Computed values

[rev-vdW-DF2//r2SCAN+rVV10] clean (0001) facet of Ru, reaction Hf(NMe2)4 → Hf(NMe2)3* + NMe2* (Hf(NMe2)4 = tetrakis(dimethylamido)hafnium) at a full inhibitor layer of CF3C2H4SH (bound by CF3C2H4SH → C3H4SF3* + ½ H2; 5.7 per nm²), less one molecule per cell,, surface cell area 1.57 nm² (remark: not checked against measurements; a surface atom is drawn up, over an unknown barrier; from a constrained structure, not a true saddle; the reference layer relaxed to a lower form): apparent activation energy relative to the separated reactants = 6.35 eV, E_a from the adsorbed state = 6.77 eV, change in transition-state energy on inhibition, inhibited minus uninhibited, most favourable site on each surface = 8.90 eV
[rev-vdW-DF2//r2SCAN+rVV10] clean TiN(100), reaction Mo(CO)6 → Mo(CO)5* + CO* at a full inhibitor layer of ethanol (bound by EtOH → C2H5O* + ½ H2; 6.7 per nm²), surface cell area 1.78 nm² (remark: not checked against measurements; from a constrained structure, not a true saddle): apparent activation energy relative to the separated reactants = 1.77 eV, change in transition-state energy on inhibition, inhibited minus uninhibited, most favourable site on each surface = 2.34 eV
[rev-vdW-DF2//r2SCAN+rVV10] amorphous HfO2 with 6.7 OH per nm², reaction O-H* + LaCp3 → O-La(C5H5)2* + CpH (LaCp3 = tris(cyclopentadienyl)lanthanum) at a full inhibitor layer of (dimethylamino)trimethylsilane (bound by SiMe3(NMe2) + H* → SiC3H9* + C2H7N; 2.5 per nm²), less one molecule per cell,, 1.19 nm² cell (remark: not checked against measurements; one patch of a glass that a learned potential made): apparent activation energy relative to the separated reactants = 0.01 eV, E_a from the adsorbed state = 1.10 eV, change in transition-state energy on inhibition, inhibited minus uninhibited, most favourable site on each surface = 0.89 eV, reaction energy from the separated reactants to the adsorbed products = -0.40 eV, overall energy change of reaction from isolated reactants to isolated products = -1.15 eV
[rev-vdW-DF2//r2SCAN+rVV10] (0001) surface of cobalt with all fcc hollow sites occupied by hydrogen atoms, reaction Ru(EtCp)2 → C14H17Ru* + H* (by C-H scission; Ru(EtCp)2 = bis(ethylcyclopentadienyl)ruthenium), surface cell area 0.84 nm² (remark: r2SCAN+rVV10 missed its lab check on barriers; crowded by its periodic images): E_a from the adsorbed state = 2.04 eV, apparent activation energy relative to the separated reactants = 1.14 eV
[r2SCAN+rVV10] clean (111) facet of Cu, reaction Ru(EtCp)2 → C14H17Ru* + H* (by C-H scission; Ru(EtCp)2 = bis(ethylcyclopentadienyl)ruthenium) at a full inhibitor layer of butylsilane (bound by SiH3(nBu) → SiC4H11* + ½ H2; 6.1 per nm²), less one molecule per cell,, surface cell area 1.48 nm² (remark: not checked against measurements; a product has no bond to the surface, and might desorb): reaction energy from the separated reactants to the adsorbed products = 1.08 eV
[transition-state theory on r2SCAN+rVV10] amorphous MoO3 with 4.1 OH per nm² (a model of molybdenum's native oxide), bis(cyclopentadienyl)ruthenium adsorbed, 1.46 nm² cell, gas at 10 Pa (remark: not checked against measurements; a structure isn't fully relaxed; an electron probably moves on adsorption; one patch of a glass that a learned potential made; the adsorbed molecule is an ion): log10(θ) at adsorption-desorption equilibrium for the intact molecule, 250 °C, reactions ignored = -2.2
[optB88-vdW//r2SCAN+rVV10] α-cristobalite SiO2(101) slab terminated by single silanols at a coverage of 4.9 nm⁻², reaction Ru(tmm)(CO)3 → Ru(tmm)(CO)2* + CO (Ru(tmm)(CO)3 = tricarbonyl(trimethylenemethane)ruthenium) at a full inhibitor layer of (dimethylamino)trimethylsilane (bound by SiMe3(NMe2) + H* → SiC3H9* + C2H7N; 2.5 per nm²), less one molecule per cell,, surface cell area 1.63 nm² (remark: not checked against measurements): apparent activation energy relative to the separated reactants = 0.86 eV, E_a from the adsorbed state = 1.80 eV, change in transition-state energy on inhibition, inhibited minus uninhibited, most favourable site on each surface = -0.04 eV, reaction energy from the separated reactants to the adsorbed products = 0.48 eV, overall energy change of reaction from isolated reactants to isolated products = 0.79 eV
[optB88-vdW//r2SCAN+rVV10] clean (110) facet of W, reaction Hf(MeCp)2Me2 → Hf(MeCp)Me2* + MeCp* (Hf(MeCp)2Me2 = dimethylbis(methylcyclopentadienyl)hafnium) at a full inhibitor layer of butanethiol (bound by BuSH → C4H9S* + ½ H2; 6.1 per nm²), less one molecule per cell,, surface cell area 1.48 nm² (remark: not checked against measurements; from a constrained structure, not a true saddle; the inhibitors move aside, over an unknown barrier; the reference layer relaxed to a lower form): apparent activation energy relative to the separated reactants = 6.06 eV, E_a from the adsorbed state = 6.97 eV
[transition-state theory on r2SCAN+rVV10] clean (110) facet of Mo, reaction Mo(CO)6 → Mo(CO)5* + CO* at a full inhibitor layer of C6H6 (bound by C6H6 → C6H5* + ½ H2; 2.6 per nm²), 1.54 nm² surface unit cell, gas-phase pressure of 10 Pa (remark: not checked against measurements; from a constrained structure, not a true saddle; the inhibitors move aside, over an unknown barrier; the rate leaves out the wait in a deeper state, so may be far too fast; the top is only an upper limit; the top may be a constrained point on the way into the layer; with estimated vibrations): log10 of the net turnover frequency in s⁻¹ at 150 °C, neglecting competing reactions = -5.5, log10 of the net turnover frequency in s⁻¹ at 250 °C, neglecting competing reactions = -5.0, log10 of the net turnover frequency in s⁻¹ at 350 °C, neglecting competing reactions = -4.7
[transition-state theory on rev-vdW-DF2//r2SCAN+rVV10] disordered RuO2 layer on Ru(0001), with 3.8 OH per nm² (a model of ruthenium's native oxide), carrying the product of O-H* + MoO2Br2 → O-MoO2Br* + HBr, H2 adsorbed, 1.57 nm² surface unit cell, gas-phase pressure of 10 Pa (remark: not checked against measurements; its electronic state is in doubt; one patch of a glass that a learned potential made): log10(θ) at adsorption-desorption equilibrium for the intact molecule, 250 °C, reactions ignored = -7.5
[transition-state theory on rev-vdW-DF2//r2SCAN+rVV10] amorphous Si3N4 with 4.3 NH2 and 4.3 NH per 100 Å² of surface, (cyclopentadienyl)tris(dimethylamido)hafnium adsorbed on a full inhibitor layer of octylphosphonic acid (bound by OctPO3H2 + NH2* → PC8H18O3* + NH3; 4.3 per nm²), 1.16 nm² surface unit cell, gas-phase pressure of 10 Pa (remark: not checked against measurements; one patch of a glass that a learned potential made; the slab has a lower form; with estimated vibrations): log10(θ) at adsorption-desorption equilibrium for the intact molecule, 250 °C, reactions ignored = -10.8
[transition-state theory on rev-vdW-DF2//r2SCAN+rVV10] Si0.5Ge0.5(100)-(2×1), with one H on each dimer atom, reaction Ge-H* + MoCl5 → Ge-MoCl4* + HCl, 1.22 nm² cell, gas at 10 Pa (remark: this method missed its lab check on sticking probabilities; one random arrangement of the alloy): log10 of the net turnover frequency in s⁻¹ at 150 °C, neglecting competing reactions = 2.4, log10 of the net turnover frequency in s⁻¹ at 250 °C, neglecting competing reactions = 1.8, log10 of the net turnover frequency in s⁻¹ at 350 °C, neglecting competing reactions = 1.5, log10 of the net turnover frequency in s⁻¹ at 450 °C, neglecting competing reactions = 1.3
[r2SCAN+rVV10] clean (111) facet of Pt, MoCl5 adsorbed on a full inhibitor layer of butanal (bound by butanal → C4H7O* + ½ H2; 5.4 per nm²), surface cell area 1.67 nm² (remark: the adsorbed precursor is ionized, so this holds only at about one per cell; the reference layer relaxed to a lower form): shortest distance from the molecule's Cl to an inhibitor's H = 2.83 Å, height of the precursor's Mo relative to the undisturbed layer's topmost non-H atom = 2.6 Å, net charge of the adsorbed molecule by Bader charge analysis = -0.49 e
[transition-state theory on ωB97M-V//r2SCAN+rVV10] amorphous WO3 with 4.1 OH per nm² (a model of tungsten's native oxide), carrying the product of O-H* + RuCpEt(CO)2 → O-Ru(C5H5)(CO)2* + C2H6, reaction Ru(C5H5)(CO)2* + H2 → RuH(CO)2* + CpH, 1.46 nm² cell, gas at 10 Pa (remark: not checked against measurements; a lower path may exist; one patch of a glass that a learned potential made; other bonds change too; the precursor's own reaction is doubtful): log10 of the net turnover frequency in s⁻¹ at 150 °C, neglecting competing reactions = -14.8, log10 of the net turnover frequency in s⁻¹ at 250 °C, neglecting competing reactions = -11.0, log10 of the net turnover frequency in s⁻¹ at 350 °C, neglecting competing reactions = -8.4, log10 of the net turnover frequency in s⁻¹ at 450 °C, neglecting competing reactions = -6.5
[transition-state theory on r2SCAN+rVV10] wurtzite CoO(0001) with 5.7 bridging OH per nm² (a model of native cobalt oxide), reaction O-H* + Mo(PhEt)2 → O-Mo(PhEt)(PhEt·H)* (Mo(PhEt)2 = bis(ethylbenzene)molybdenum), 1.40 nm² surface unit cell, gas-phase pressure of 10 Pa (remark: this method missed its lab check on sticking probabilities; a lower path may exist; with estimated vibrations): log10 of the pre-exponential factor for the reaction from the adsorbed state in s⁻¹ at 250 °C = 13.2, log10 k_fwd (k_fwd in s⁻¹, adsorbed reactant) at 250 °C = -2.4
[transition-state theory on optB88-vdW//r2SCAN+rVV10] clean (111) facet of Rh, reaction Hf(NMe2)4 → C8H23HfN4* + H* (by C-H scission; Hf(NMe2)4 = tetrakis(dimethylamido)hafnium) at a full inhibitor layer of aniline (bound by aniline → C6H6N* + ½ H2; 3.0 per nm²), 0.99 nm² surface unit cell, gas-phase pressure of 10 Pa (remark: not checked against measurements; its electronic state is in doubt; r2SCAN+rVV10's magnetism here may be an artefact; with estimated vibrations): log10 k_fwd (k_fwd in s⁻¹, adsorbed reactant) at 250 °C = -1.0